DFT results

When Bi16TiSn15O56 [P-1] is calculated with r2SCAN meta-GGA, the E_f is -1.67 eV per atom.
When Ba3Cu4As4 [Immm] is calculated with r2SCAN meta-GGA, the E_f is -0.64 eV per atom.